Relaxed structures from a DFT study of these cases:
- an N dangling bond (backed by two Al and one Ga) with Se in place of the N near the interface of Si3N4 on the polar faces of Al0.25Ga0.75N
- an N dangling bond (backed by two Al and one Ga) near the interface of Si3N4 on the polar faces of Al0.25Ga0.75N

They can include metastable forms and reference structures, such as a clean host or a free molecule. Learned potentials proposed many of the starting structures, and made any amorphous part.

A periodic cell (Al20Ga55H20N145SeSi50, charge +2), relaxed in r2SCAN:
291
Lattice="11.4786 0 0 -0.4415 11.4701 0 -0.3003 -0.2072 23.7841" pbc="T T T"
H 6.985 10.309 -0.001
N 10.157 1.263 0.467
N 0.053 6.576 0.543
N 9.161 4.415 0.682
N 6.963 1.974 0.764
N 3.81 2.711 0.821
N 0.746 3.5 0.831
N 6.061 5.005 0.764
N 2.112 8.864 0.823
N 4.247 11.068 0.767
N 1.584 0.405 0.898
N 3.086 5.787 0.923
N 8.217 7.305 0.891
N 5.215 8.012 0.882
N 7.333 10.411 0.949
Ga 8.7 2.532 1.25
Ga 10.074 7.698 1.247
Al 9.044 11.104 1.22
Ga 6.456 0.301 1.444
Ga 3.341 0.925 1.425
Al 0.362 1.68 1.359
Ga 5.662 3.181 1.4
Ga 10.947 4.825 1.41
Ga 1.782 7.01 1.393
Ga 2.564 4.089 1.462
Ga 7.786 5.514 1.475
Al 4.74 6.243 1.452
Ga 6.945 8.608 1.531
Ga 3.923 9.304 1.491
Al 1.13 10.242 1.541
N 9.206 10.928 3.115
N 8.766 2.51 3.242
N 10.085 7.845 3.192
N 0.345 1.746 3.261
N 10.947 4.835 3.31
N 0.862 10.069 3.337
N 6.498 0.206 3.369
N 3.46 0.946 3.363
N 5.642 3.312 3.35
N 2.559 4.047 3.4
N 7.807 5.531 3.377
N 4.806 6.317 3.365
N 1.725 7.101 3.367
N 6.928 8.601 3.425
N 3.879 9.31 3.405
Ga 10.077 1.235 3.921
Ga 6.976 2.012 3.948
Al 3.03 5.813 3.942
Ga 10.511 9.644 3.877
Ga 7.425 10.422 3.949
Ga 1.666 0.473 3.968
Ga 3.886 2.749 3.998
Ga 0.791 3.514 3.979
Ga 9.188 4.275 3.968
Al 6.065 5.045 3.987
Ga -0.049 6.602 3.976
Ga 8.31 7.333 3.962
Al 5.2 8.062 4.018
Al 2.139 8.823 4.025
Ga 4.317 11.137 4.043
N 10.518 9.646 5.824
N 1.679 0.455 5.902
N 10.082 1.214 5.864
N 6.973 1.952 5.9
N 3.881 2.74 5.927
N 0.761 3.537 5.919
N 9.24 4.291 5.901
N 6.091 5.035 5.86
N 2.984 5.835 5.851
N -0.048 6.558 5.917
N 8.328 7.355 5.886
N 5.178 8.123 5.886
N 2.153 8.843 5.901
N 7.412 10.449 5.89
N 4.352 11.122 5.978
Al 6.536 0.206 6.531
Ga 8.749 2.488 6.517
Ga 5.655 3.253 6.547
Ga 2.557 4.042 6.538
Al 10.969 4.798 6.525
Ga 7.861 5.551 6.5
Ga 4.761 6.313 6.531
Al 1.706 7.084 6.501
Ga 10.1 7.872 6.524
Ga 6.967 8.637 6.501
Al 3.884 9.358 6.537
Ga 9.198 10.907 6.533
Ga 3.444 0.959 6.583
Ga 0.363 1.734 6.569
Ga 0.811 10.134 6.551
N 6.529 0.207 8.427
N 8.751 2.495 8.449
N 10.984 4.789 8.413
N 7.819 5.551 8.427
N 1.715 7.089 8.38
N 6.939 8.621 8.436
N 3.914 9.324 8.415
N 3.414 0.995 8.53
N 0.406 1.696 8.526
N 5.622 3.277 8.494
N 2.603 4 8.487
N 4.818 6.311 8.478
N 10.098 7.91 8.457
N 0.834 10.185 8.513
N 9.205 10.908 8.476
Ga 9.192 4.307 9.031
Ga -0.05 6.6 9.032
Ga 8.308 7.356 9.017
Al 5.216 8.086 9.035
Ga 10.078 1.228 9.115
Ga 6.974 1.99 9.097
Al 3.89 2.752 9.115
Ga 0.832 3.514 9.141
Al 6.1 5.028 9.056
Ga 3.012 5.809 9.099
Ga 2.144 8.851 9.117
Ga 7.421 10.403 9.085
Ga 4.304 11.128 9.076
Al 1.707 0.448 9.174
Ga 10.548 9.688 9.193
N 6.124 4.998 10.946
N 8.34 7.379 10.922
N 5.209 8.085 10.918
N 3.897 2.76 11.008
N 9.189 4.31 10.951
N 2.961 5.838 11.041
N -0.023 6.641 10.95
N 7.428 10.408 11.041
N 4.259 11.046 11.011
N 1.681 0.451 11.096
N 10.064 1.292 11.054
N 7.035 1.975 11.063
N 0.813 3.493 11.134
N 2.175 8.803 11.079
N 10.552 9.752 11.204
Ga 10.961 4.865 11.529
Ga 6.462 0.163 11.594
Al 8.781 2.577 11.582
Ga 5.666 3.225 11.633
Ga 7.855 5.618 11.585
Ga 4.78 6.27 11.56
Ga 10.093 7.899 11.606
Ga 6.981 8.595 11.566
Al 3.925 9.264 11.609
Ga 3.471 0.965 11.718
Al 0.346 1.705 11.66
Al 1.666 7.067 11.678
Ga 2.601 4.055 11.788
Ga 9.126 11.023 11.759
Ga 0.939 10.114 11.866
H 0.221 1.517 13.24
H 3.723 1.121 13.296
N 6.098 0.003 13.426
N 8.937 2.947 13.388
N 10.791 5.202 13.456
N 8.072 5.773 13.5
N 5.011 6.112 13.457
N 9.991 7.821 13.501
N 6.981 8.291 13.456
N 1.395 7.149 13.552
N 4.059 8.692 13.56
N 5.581 3.14 13.727
N 2.959 4.275 13.661
N 9.024 -0.002 13.802
N 1.579 9.831 13.811
H 6.555 3.39 13.938
H -0.016 4.537 13.871
Si 9.143 4.567 13.936
H 4.261 9.63 13.948
Si 8.394 7.416 14.006
Si 5.491 7.621 14.044
Si -0.214 6.842 14.114
Si 4.564 4.656 14.21
H 0.443 2.665 14.297
Si 2.385 8.343 14.313
H 9.326 10.974 14.349
Si 5.612 1.343 14.445
Si 6.963 11.18 14.486
Si 8.839 1.723 14.566
N 0.557 3.394 15.017
Si 2.181 3.9 15.121
Si 0.905 10.613 15.098
N 7.263 1.382 15.152
N 1.536 0.815 15.369
N 10.677 10.66 15.522
N 9.2 4.328 15.608
N 3.381 2.744 15.717
N 8.464 7.854 15.722
N 4.666 0.467 15.775
N 10.094 1.846 15.773
N 5.694 7.657 15.761
N 6.601 10.181 15.803
N 4.726 4.841 15.946
N -0.38 6.794 15.874
Si 10.615 3.469 16.03
N 2.811 8.052 16.011
Si -0.092 0.824 16.116
Si 3.032 1.181 16.138
H 9.036 5.128 16.203
N 1.964 5.256 16.253
Si 7.039 8.59 16.299
Si 9.81 7.59 16.744
Si 4.375 7.935 16.747
N 1.29 10.035 16.749
Si 4.558 3.35 16.837
Si 5.273 10.867 16.775
H 6.438 2.063 16.921
Si 3.461 5.398 17.049
Si 0.515 5.761 16.998
Si -0.361 10.213 17.136
Si 2.517 9.176 17.439
N 4.254 9.58 17.393
N 11.075 4.227 17.475
N 5.718 2.37 17.585
N 2.6 1.35 17.789
H 6.789 6.099 17.779
N 10.304 8.929 17.783
N -0.144 0.329 17.852
N 9.4 6.463 17.969
N 4.068 6.707 17.957
N 7.096 8.771 18.028
N 6.865 0.117 18.05
N 3.517 4.013 18.062
H 2.013 0.626 18.176
H 8.786 2.155 18.434
N 0.626 6.761 18.441
Si 7.942 6.015 18.687
Si 7.395 10.367 18.738
Si 2.682 2.737 18.777
Si 10.077 3.903 18.911
Si 5.932 1.284 19.006
N 9.642 2.224 18.984
N 8.369 4.455 19.228
Si 10.597 6.524 19.22
N 2.135 8.856 19.19
Si 10.37 0.704 19.257
N 8.993 10.685 19.38
Si 10.136 9.319 19.468
Si 6.509 8.142 19.577
Si 4.282 6.277 19.666
N 4.996 -0.073 19.828
N 1.314 3.036 19.82
Si 1.632 7.277 19.786
N 10.945 4.996 19.945
N 3.828 2.305 19.966
N 5.446 4.918 20.032
N 2.581 5.864 20.131
N 4.908 7.936 20.134
N 6.407 2.479 20.242
N 7.513 6.904 20.172
N 9.938 7.798 20.183
N 6.695 9.749 20.212
Si 7.119 4.04 20.302
N 2.155 0.326 20.37
N -0.009 9.911 20.415
Si 1.728 10.071 20.417
Si 1.15 4.662 20.459
Si 3.787 0.754 20.64
Si 4.9 3.381 20.601
Si 4.762 9.728 20.653
Si 1.137 1.606 20.897
H -0.369 10.717 20.94
N 10.988 0.96 20.995
Si 8.764 7.33 21.294
N 0.738 7.379 21.423
H 0.208 8.25 21.394
N 3.137 9.866 21.542
Si 7.21 10.25 21.772
N 8.345 0.37 22.026
N 7.352 4.329 22.045
N 0.802 4.834 22.18
N 9.561 6.054 22.236
N 8.314 8.86 22.224
N 4.072 0.951 22.326
Si 9.822 1.314 22.348
N 4.501 3.655 22.259
N 5.527 10.17 22.269
H 7.558 0.931 22.384
N 1.669 2.297 22.392
N 10.116 3.075 22.369
H 5.484 6.15 22.407
Si -0.118 6.246 22.497
Si 8.953 4.411 22.697
Si 5.756 4.749 22.793
Si 4.014 10.836 22.802
Si 3.416 2.423 22.88
Si 0.386 3.361 22.891
Se 9.837 9.359 23.307
H 4.928 7.846 23.645
H 1.876 8.664 23.584
H 7.812 7.128 23.665

A periodic cell (Al20Ga55H20N145SeSi50, charge +2), relaxed in r2SCAN:
291
Lattice="11.4786 0 0 -0.4415 11.4701 0 -0.3003 -0.2072 23.7841" pbc="T T T"
Se 10.603 9.674 0.04
H 7.172 10.326 0.016
N 10.178 1.277 0.491
N 0.071 6.561 0.546
N 9.174 4.416 0.681
N 6.989 1.988 0.777
N 3.845 2.731 0.829
N 0.763 3.514 0.836
N 6.087 5.022 0.76
N 4.298 11.088 0.777
N 8.281 7.337 0.915
N 5.272 8.034 0.902
N 2.203 8.881 0.853
N 1.675 0.466 1.008
N 3.112 5.799 0.958
N 7.411 10.433 0.992
Ga 8.729 2.536 1.255
Ga 10.131 7.729 1.305
Al 9.139 11.09 1.281
Ga 6.511 0.3 1.439
Al 0.394 1.703 1.376
Ga 5.693 3.199 1.403
Ga 10.961 4.839 1.41
Ga 1.799 7.045 1.385
Al 1 10.211 1.438
Ga 3.413 0.935 1.461
Ga 2.581 4.088 1.465
Ga 7.821 5.553 1.457
Al 4.784 6.271 1.452
Ga 7.004 8.629 1.546
Ga 3.962 9.325 1.508
N 9.229 10.946 3.185
N 0.364 1.76 3.28
N 8.79 2.521 3.256
N 10.97 4.842 3.316
N 10.113 7.84 3.254
N 0.884 10.082 3.316
N 6.53 0.216 3.377
N 3.503 0.963 3.397
N 5.667 3.326 3.357
N 2.583 4.061 3.406
N 7.829 5.545 3.373
N 4.83 6.33 3.369
N 1.748 7.111 3.369
N 6.959 8.615 3.449
N 3.916 9.325 3.426
Ga 1.693 0.46 3.936
Ga 10.099 1.247 3.941
Ga 7.001 2.021 3.945
Al 3.052 5.83 3.939
Ga 10.552 9.653 3.887
Ga 3.914 2.765 4.003
Ga 0.812 3.524 3.981
Ga 9.207 4.288 3.964
Al 6.093 5.058 3.983
Ga -0.023 6.608 3.989
Ga 8.339 7.343 3.973
Al 5.229 8.078 4.022
Al 2.157 8.852 4.003
Ga 7.458 10.436 3.965
Ga 4.355 11.146 4.051
N 10.543 9.654 5.846
N 1.701 0.463 5.896
N 10.103 1.227 5.888
N 6.993 1.961 5.908
N 3.901 2.754 5.939
N 0.783 3.546 5.928
N 9.259 4.301 5.907
N 6.112 5.045 5.864
N 3.006 5.845 5.856
N -0.023 6.561 5.935
N 8.346 7.361 5.905
N 5.2 8.129 5.896
N 2.172 8.853 5.897
N 7.431 10.458 5.913
N 4.375 11.131 5.993
Al 6.556 0.215 6.535
Ga 8.768 2.499 6.516
Ga 5.677 3.262 6.543
Ga 2.576 4.054 6.534
Al 10.988 4.805 6.525
Ga 7.881 5.56 6.499
Ga 4.781 6.321 6.526
Al 1.727 7.096 6.495
Ga 10.122 7.88 6.522
Ga 6.987 8.645 6.502
Al 3.901 9.365 6.529
Ga 0.834 10.145 6.543
Ga 9.221 10.915 6.534
Ga 3.46 0.966 6.572
Ga 0.389 1.739 6.562
N 6.544 0.215 8.437
N 10.998 4.793 8.421
N 7.833 5.555 8.434
N 1.732 7.096 8.384
N 6.952 8.626 8.445
N 3.928 9.329 8.417
N 3.428 1.003 8.532
N 0.424 1.701 8.532
N 8.765 2.501 8.457
N 5.637 3.284 8.5
N 2.617 4.007 8.493
N 4.832 6.315 8.483
N 10.114 7.914 8.465
N 0.851 10.193 8.518
N 9.221 10.915 8.485
Ga 9.205 4.312 9.026
Al 6.114 5.034 9.049
Ga -0.035 6.605 9.024
Ga 8.323 7.362 9.009
Al 5.23 8.091 9.028
Ga 10.094 1.234 9.109
Ga 6.989 1.996 9.09
Al 3.904 2.757 9.105
Ga 0.845 3.518 9.132
Ga 3.026 5.816 9.09
Ga 2.158 8.859 9.108
Ga 7.438 10.407 9.076
Ga 4.316 11.134 9.062
Al 1.724 0.454 9.17
Ga 10.565 9.693 9.182
N 6.135 5.002 10.947
N -0.014 6.644 10.949
N 8.348 7.383 10.921
N 5.216 8.086 10.918
N 3.908 2.765 11.013
N 9.198 4.312 10.952
N 2.972 5.84 11.048
N 7.44 10.409 11.039
N 4.267 11.048 11.006
N 1.697 0.457 11.104
N 10.076 1.296 11.056
N 7.044 1.977 11.065
N 0.823 3.498 11.139
N 2.182 8.805 11.08
N 10.563 9.754 11.206
Ga 10.968 4.869 11.52
Ga 4.793 6.273 11.546
Ga 6.474 0.161 11.576
Al 8.791 2.577 11.576
Ga 5.682 3.23 11.619
Ga 7.869 5.622 11.57
Ga 10.101 7.903 11.593
Ga 6.989 8.599 11.555
Al 3.931 9.267 11.598
Ga 3.489 0.964 11.707
Al 0.356 1.709 11.658
Al 1.671 7.071 11.668
Ga 9.137 11.025 11.747
Ga 2.609 4.054 11.764
Ga 0.944 10.117 11.854
H 0.233 1.527 13.24
H 3.787 1.14 13.297
N 6.101 -0.012 13.41
N 8.933 2.947 13.386
N 6.974 8.288 13.449
N 10.783 5.203 13.45
N 8.066 5.777 13.495
N 5.009 6.107 13.457
N 9.988 7.812 13.492
N 1.398 7.136 13.552
N 4.053 8.688 13.556
N 5.581 3.14 13.735
N 2.97 4.277 13.677
N 9.024 -0.005 13.799
N 1.563 9.817 13.815
H 6.559 3.378 13.944
H -0.03 4.533 13.864
Si 9.14 4.565 13.932
H 4.257 9.625 13.945
Si 8.388 7.422 14.005
Si 5.486 7.629 14.042
Si -0.22 6.835 14.115
Si 4.591 4.649 14.224
H 0.442 2.664 14.291
Si 2.382 8.34 14.311
H 9.325 10.97 14.348
Si 5.601 1.328 14.414
Si 6.962 11.174 14.475
Si 8.834 1.717 14.557
N 0.541 3.401 15.005
N 7.251 1.375 15.132
Si 2.146 3.93 15.141
Si 0.883 10.595 15.106
N 1.518 0.8 15.368
N 10.659 10.647 15.532
N 9.191 4.328 15.604
N 3.334 2.766 15.721
N 8.459 7.859 15.712
N 4.649 0.479 15.753
N 10.086 1.841 15.768
N 5.684 7.653 15.755
N 6.58 10.176 15.785
N -0.387 6.797 15.87
Si 10.601 3.462 16.029
N 4.72 4.837 15.954
N 2.806 8.044 16.008
Si -0.115 0.808 16.13
Si 3.016 1.175 16.121
H 9.032 5.126 16.203
N 1.948 5.276 16.259
Si 7.031 8.589 16.294
Si 9.798 7.587 16.748
Si 4.371 7.931 16.75
N 1.273 10.019 16.747
Si 4.544 3.353 16.843
Si 5.264 10.875 16.764
H 6.422 2.065 16.924
Si 0.484 5.761 17.012
Si 3.447 5.405 17.06
Si -0.376 10.199 17.152
N 4.23 9.587 17.368
N 11.069 4.214 17.47
Si 2.496 9.166 17.454
N 5.683 2.352 17.574
H 6.811 6.03 17.661
N 2.586 1.354 17.773
N 10.286 8.917 17.793
N -0.149 0.318 17.86
N 9.396 6.441 17.948
N 6.837 0.121 18.027
N 3.487 4.004 18.048
N 4.059 6.708 17.956
N 7.074 8.769 18.008
H 1.955 0.648 18.129
H 8.75 2.138 18.494
N 0.595 6.753 18.45
Si 7.919 5.978 18.626
Si 7.362 10.363 18.73
Si 2.663 2.728 18.79
Si 10.058 3.885 18.908
Si 5.9 1.274 19.013
N 9.641 2.205 18.98
N 8.354 4.424 19.191
Si 10.559 6.52 19.236
N 2.111 8.848 19.186
Si 10.357 0.685 19.279
N 8.964 10.676 19.364
Si 10.095 9.302 19.487
Si 6.496 8.129 19.57
Si 4.273 6.279 19.679
N 4.968 -0.071 19.812
N 1.298 3.027 19.824
Si 1.603 7.27 19.795
N 10.929 4.981 19.933
N 3.823 2.296 19.956
N 5.422 4.903 20.006
N 2.563 5.859 20.122
N 7.486 6.849 20.081
N 4.889 7.926 20.128
N 6.398 2.477 20.221
N 9.878 7.783 20.187
N 6.624 9.763 20.167
Si 7.114 4.042 20.293
N 2.133 0.324 20.352
N -0.034 9.893 20.417
Si 1.706 10.068 20.422
Si 1.13 4.654 20.468
Si 3.764 0.742 20.647
Si 4.89 3.373 20.604
Si 4.759 9.732 20.657
Si 1.117 1.593 20.909
N 10.977 0.936 21.002
H -0.403 10.671 20.977
Si 8.666 7.337 21.312
N 0.692 7.364 21.403
H 0.165 8.238 21.388
N 3.117 9.879 21.53
Si 7.215 10.113 21.77
N 8.362 0.275 22.046
N 7.347 4.322 22.03
N 8.051 8.678 22.147
N 0.783 4.826 22.178
N 9.544 6.032 22.219
N 4.061 0.947 22.325
N 4.5 3.652 22.256
N 5.505 10.161 22.256
H 7.57 0.811 22.428
Si 9.802 1.271 22.376
N 1.662 2.287 22.397
N 10.11 3.049 22.368
H 5.468 6.14 22.385
Si -0.158 6.235 22.505
Si 8.955 4.404 22.693
Si 5.761 4.751 22.793
Si 4.026 10.835 22.812
Si 3.42 2.419 22.895
Si 0.372 3.351 22.897
H 1.953 8.666 23.614
H 7.908 7.28 23.69
H 5 7.889 23.665

A periodic cell (Al20Ga55H20N145SeSi50, charge +4), relaxed in r2SCAN:
291
Lattice="11.4786 0 0 -0.4415 11.4701 0 -0.3003 -0.2072 23.7841" pbc="T T T"
H 7.147 10.317 0.011
N 10.173 1.279 0.484
N 0.07 6.564 0.545
N 9.174 4.417 0.679
N 6.985 1.986 0.792
N 3.84 2.726 0.827
N 0.76 3.513 0.836
N 6.083 5.019 0.757
N 2.193 8.877 0.848
N 4.291 11.084 0.773
N 8.277 7.334 0.912
N 5.266 8.032 0.897
N 1.659 0.459 1.028
N 3.106 5.793 0.974
N 7.403 10.428 0.983
Ga 8.73 2.54 1.258
Ga 10.126 7.729 1.306
Al 9.128 11.092 1.277
Ga 6.506 0.291 1.445
Al 0.375 1.71 1.383
Ga 5.685 3.202 1.409
Ga 10.957 4.84 1.415
Ga 1.788 7.047 1.394
Al 0.993 10.195 1.445
Ga 3.415 0.929 1.459
Ga 2.572 4.073 1.472
Ga 7.819 5.55 1.462
Al 4.79 6.271 1.455
Ga 6.999 8.626 1.547
Ga 3.956 9.32 1.51
N 10.111 7.84 3.248
N 9.225 10.943 3.176
N 0.362 1.758 3.281
N 8.787 2.518 3.252
N 10.968 4.84 3.317
N 0.875 10.079 3.315
N 6.525 0.214 3.377
N 3.493 0.958 3.392
N 5.664 3.321 3.358
N 2.58 4.061 3.407
N 7.826 5.542 3.373
N 4.824 6.327 3.366
N 1.747 7.107 3.368
N 6.955 8.612 3.446
N 3.91 9.323 3.424
Ga 1.686 0.456 3.946
Ga 10.095 1.242 3.941
Al 3.051 5.828 3.948
Ga 10.543 9.65 3.891
Ga 6.999 2.018 3.95
Ga 3.91 2.761 4.005
Ga 0.807 3.523 3.986
Ga 9.204 4.287 3.966
Al 6.091 5.056 3.985
Ga -0.028 6.606 3.991
Ga 8.336 7.34 3.973
Al 5.226 8.077 4.023
Al 2.154 8.85 4.006
Ga 7.455 10.432 3.966
Ga 4.35 11.142 4.052
N 10.542 9.652 5.846
N 1.7 0.46 5.9
N 10.103 1.226 5.885
N 6.993 1.96 5.909
N 3.899 2.751 5.939
N 0.784 3.543 5.93
N 9.259 4.298 5.906
N 6.11 5.043 5.865
N 3.004 5.843 5.859
N -0.024 6.561 5.934
N 8.346 7.36 5.902
N 5.198 8.127 5.895
N 2.17 8.851 5.898
N 7.43 10.457 5.91
N 4.373 11.131 5.993
Al 6.556 0.213 6.533
Ga 8.77 2.498 6.516
Ga 5.677 3.261 6.542
Ga 2.575 4.053 6.537
Al 10.988 4.804 6.525
Ga 7.881 5.559 6.497
Ga 4.781 6.321 6.527
Al 1.726 7.095 6.498
Ga 10.121 7.878 6.521
Ga 6.987 8.642 6.498
Al 3.9 9.363 6.529
Ga 0.833 10.143 6.546
Ga 9.221 10.913 6.531
Ga 3.459 0.963 6.575
Ga 0.388 1.737 6.565
N 6.546 0.212 8.437
N 11.001 4.791 8.421
N 7.836 5.555 8.433
N 1.734 7.095 8.386
N 6.955 8.624 8.441
N 3.929 9.329 8.419
N 3.432 1.003 8.54
N 0.428 1.7 8.537
N 8.769 2.5 8.457
N 5.638 3.283 8.501
N 2.62 4.006 8.498
N 4.833 6.315 8.484
N 10.116 7.913 8.464
N 0.855 10.194 8.524
N 9.226 10.915 8.483
Ga 9.207 4.311 9.021
Al 6.117 5.034 9.042
Ga -0.034 6.605 9.021
Ga 8.325 7.362 9.003
Al 5.233 8.091 9.024
Ga 10.098 1.233 9.107
Ga 6.993 1.996 9.082
Al 3.908 2.758 9.104
Ga 0.846 3.517 9.13
Ga 3.029 5.817 9.087
Ga 2.159 8.857 9.106
Ga 7.444 10.403 9.065
Ga 4.321 11.131 9.054
Al 1.727 0.455 9.171
Ga 10.567 9.691 9.175
N 6.141 5.005 10.944
N -0.011 6.643 10.95
N 8.353 7.385 10.919
N 5.221 8.086 10.918
N 3.915 2.767 11.023
N 9.201 4.313 10.95
N 7.45 10.405 11.03
N 4.274 11.047 11.011
N 1.712 0.462 11.124
N 10.084 1.296 11.058
N 7.049 1.977 11.062
N 0.828 3.499 11.144
N 2.979 5.84 11.051
N 2.185 8.804 11.082
N 10.569 9.755 11.206
Ga 6.493 0.158 11.549
Ga 10.97 4.869 11.513
Ga 4.801 6.275 11.536
Ga 6.994 8.6 11.548
Al 8.796 2.578 11.568
Ga 5.696 3.236 11.614
Ga 7.875 5.624 11.554
Ga 10.106 7.903 11.582
Al 3.934 9.261 11.592
Ga 3.51 0.968 11.679
Al 0.359 1.713 11.663
Al 1.674 7.07 11.661
Ga 9.144 11.024 11.736
Ga 2.61 4.058 11.756
Ga 0.946 10.114 11.845
H 3.942 1.185 13.324
H 0.235 1.528 13.25
N 6.121 -0.023 13.388
N 8.926 2.95 13.381
N 10.78 5.202 13.448
N 8.069 5.787 13.488
N 5.023 6.105 13.455
N 9.987 7.802 13.487
N 6.974 8.298 13.45
N 1.402 7.128 13.554
N 4.053 8.684 13.558
N 5.588 3.149 13.732
N 2.981 4.288 13.689
N 9.023 -0.008 13.798
N 1.559 9.807 13.816
H -0.036 4.527 13.857
Si 9.138 4.565 13.929
H 6.567 3.366 13.952
Si 8.385 7.433 14.006
Si 5.489 7.635 14.042
H 4.252 9.619 13.953
Si -0.219 6.827 14.117
Si 4.613 4.646 14.226
H 0.44 2.667 14.292
Si 2.385 8.336 14.309
H 9.328 10.969 14.34
Si 5.531 1.312 14.354
Si 8.827 1.713 14.542
Si 6.964 11.162 14.472
N 0.536 3.402 15.01
N 7.224 1.363 15.091
Si 2.136 3.942 15.149
Si 0.875 10.587 15.104
N 1.514 0.796 15.365
N 10.654 10.645 15.531
N 9.182 4.334 15.602
N 4.637 0.469 15.741
N 3.323 2.771 15.718
N 8.462 7.864 15.713
N 10.07 1.843 15.763
N 5.687 7.649 15.756
N 6.57 10.171 15.781
N -0.385 6.798 15.872
Si 10.589 3.465 16.03
N 4.727 4.835 15.955
N 2.81 8.04 16.01
Si -0.13 0.808 16.121
Si 3.014 1.168 16.109
H 9.022 5.134 16.198
N 1.952 5.281 16.266
Si 7.031 8.587 16.296
Si 9.801 7.589 16.75
N 1.271 10.019 16.745
Si 4.548 3.352 16.84
Si 4.376 7.927 16.753
Si 5.263 10.879 16.758
H 6.412 2.05 16.913
Si 0.481 5.762 17.015
Si 3.454 5.407 17.065
Si -0.378 10.204 17.152
N 4.224 9.589 17.36
N 11.066 4.216 17.47
Si 2.493 9.167 17.456
N 5.672 2.331 17.563
H 6.808 6.042 17.684
N 2.576 1.354 17.763
N 10.291 8.919 17.795
N -0.146 0.325 17.856
N 6.836 0.12 18.023
N 3.494 4.002 18.045
N 9.4 6.448 17.956
N 4.066 6.709 17.96
N 7.074 8.77 18.009
H 1.867 0.695 18.071
H 8.743 2.145 18.508
N 0.602 6.754 18.453
Si 7.925 5.984 18.639
Si 7.367 10.366 18.728
Si 2.671 2.726 18.789
Si 10.06 3.887 18.909
Si 5.896 1.271 19.014
N 9.641 2.21 18.981
N 8.362 4.432 19.2
Si 10.567 6.522 19.239
N 2.117 8.847 19.186
Si 10.358 0.692 19.278
N 8.969 10.681 19.361
Si 10.101 9.31 19.486
Si 6.503 8.133 19.57
Si 4.282 6.278 19.683
N 4.978 -0.084 19.814
N 1.318 3.027 19.83
Si 1.612 7.269 19.797
N 3.851 2.279 19.928
N 10.944 4.982 19.933
N 5.431 4.902 20.005
N 2.571 5.858 20.123
N 7.498 6.863 20.099
N 4.897 7.926 20.13
N 6.408 2.477 20.213
N 9.891 7.789 20.189
N 6.638 9.763 20.173
N 2.139 0.325 20.347
Si 7.122 4.042 20.298
N -0.029 9.897 20.416
Si 1.711 10.069 20.422
Si 1.146 4.654 20.473
Si 3.77 0.736 20.643
Si 4.896 3.371 20.598
Si 4.762 9.723 20.662
Si 1.121 1.591 20.91
N 10.981 0.939 21
H -0.398 10.678 20.975
Si 8.687 7.34 21.315
N 0.696 7.364 21.4
H 0.176 8.241 21.392
N 3.121 9.876 21.529
Si 7.221 10.15 21.77
N 8.357 0.303 22.034
N 7.348 4.322 22.032
N 8.092 8.716 22.143
N 4.497 3.649 22.248
N 0.793 4.827 22.181
N 9.551 6.035 22.217
N 4.064 0.947 22.32
N 5.512 10.166 22.255
H 7.563 0.845 22.401
Si 9.805 1.282 22.374
N 1.662 2.281 22.401
N 10.114 3.055 22.363
H 5.465 6.139 22.382
Si -0.15 6.235 22.509
Si 8.955 4.406 22.695
Si 5.76 4.75 22.791
Si 4.026 10.835 22.812
Si 3.421 2.417 22.894
Si 0.373 3.351 22.898
H 1.945 8.661 23.609
H 7.899 7.257 23.686
H 4.992 7.884 23.66
Se 10.279 9.469 23.778
